DFT results

VMoN2 [R-3m] by DFT (PBEsol) => crystal density 7.908 g/cm³, mean distance to the closest neighbouring atom 2.069 Å, unit-cell parameter a 2.918 Å, lattice parameter c 14.94 Å, ⟨d_NN⟩ (V site, 6-fold coordination) 2.041 Å